{"compound": "strontium cadmium arsenide SrCd2As2", "space_group": "P-3m1, no. 164", "system": "+1.6% uniaxial deformation along [0001]", "method": "LDA", "average volume per atom [Å^3/atom]": 24.4}